Simulation summary

With r²SCAN+rVV10, for its lowest face, we obtain for Li2Ga2Ge2Si10Se2S (P-3m1) a γs of 0.17 J/m². Calculations on MnTi3O8 (#12) with r²SCAN+U, for its lowest face yield a γs of 0.46 J/m² and a surface ionization energy of 8.05 eV. With r²SCAN, for its lowest face, we obtain for CsPaO3 (#221) a γs of 0.69 J/m² and a surface ionization energy of 4.15 eV. With r²SCAN, for its lowest face, we obtain for La4Ni3Ir (Pmm2) a γs of 0.62 J/m² and a work function of 2.34 eV. With r²SCAN, for its lowest face, we obtain for Ba4Cu7Sc2AlO6 (Imm2) a γs of 0.59 J/m² and a work function of 1.73 eV. Calculations on Zr3Si3TeSe2 (Cmm2) with r²SCAN+rVV10, for its lowest face yield a γs of 0.26 J/m² and a work function of 4.87 eV. Calculations on Si (silicon) (#164) with r²SCAN, for its lowest face yield a γs of 0.33 J/m² and a surface ionization energy of 4.57 eV. Calculations on BaLaY4O8 (Pmn21) with r²SCAN, for its lowest face yield a γs of 0.58 J/m² and a work function of 1.86 eV. With r²SCAN, for its lowest face, we obtain for Cs3Ti5O11 (#11) a γs of 0.09 J/m² and a work function of 1.73 eV. With r²SCAN, for its lowest face, we obtain for Sc4Ta2C5 (#12) a γs of 1.56 J/m² and a work function of 3.68 eV. With r²SCAN, for its lowest face, we obtain for Tl2Ca2HfTa2O10 (#14) a γs of 0.08 J/m² and a surface ionization energy of 5.56 eV. With r²SCAN+rVV10, for its lowest face, we obtain for HfTiGe2SbTe (P4/nmm) a γs of 0.36 J/m² and a work function of 5.04 eV. Calculations on Ti5CN3 (#160) with r²SCAN, for its lowest face yield a γs of 1.74 J/m² and a work function of 3.28 eV. With r²SCAN+rVV10, for its lowest face, we obtain for Zn(NH2)F (#25) a γs of 0.22 J/m² and a surface ionization energy of 5.67 eV. Calculations on Rb11Al10Si10 (#87) with r²SCAN+rVV10, for its lowest face yield a γs of 0.07 J/m².